BLYP gives a (0 1 0)-oriented surface of V2MgO6 (space group C2/m, No. 12) (6.9 Å thick film) an E_vac − E_CBM of 4.7 eV.

DFT-PBEsol predicts that Cu2GaBSe4 (space group I-4) has a C13 of 68.19 GPa, a C33 of 117.0 GPa, a C44 of 49.50 GPa, a Poisson's ratio from the Hill-averaged bulk and shear moduli of 0.304, a polycrystalline longitudinal sound velocity of 4.864 km s⁻¹ and a transverse sound velocity v_t of the polycrystalline aggregate of 2.580 km s⁻¹.

DFT-r2SCAN gives AlB2N3 (space group I-4m2, No. 119) a volume per atom of 7 Å³ per atom.

DFT-PBE gives a (1 1 0)-oriented surface of Rh2WTi (space group P4/mmm, No. 123) (7.9 Å thick film) a workfunction of 4.2 eV.